First-principles data

We ran HSE on the N_O-F_O complex in ordered Hf₀.₅Zr₀.₅O₂ (Pc, #7) (polar orthorhombic phase, Hf and Zr in alternate (001) planes, charge -1, spin 1/2, on the O site with 1 Hf and 2 Zr at a mean 2.11 Å and the O site with 2 Hf and 2 Zr at a mean 2.19 Å, about C1 symmetry, nucleus: Zr with 7 O at 2.08 to 2.21 Å, 3.31 Å from the atom with the most spin) (remark: hardly checked against measurements for such a metal; the orbital term is left out, and may be large; the isotropic part lacks core polarization) and found that its axial ⁹¹Zr hyperfine coupling b (A∥ = a + 2b) is -3.43 MHz. We ran PBEsol on HSE06 geometries on the Oᵢ-Ti_Zr complex in monoclinic zirconia (P2₁/c, #14) (charge +1, spin 1/2, about C1 symmetry, nucleus: Zr with 8 O at 2.05 to 2.78 Å, 2.78 Å from the atom with the most spin) (remark: the isotropic part lacks core polarization) and found that its axial ⁹¹Zr hyperfine coupling b (A∥ = a + 2b) is -2.33 MHz.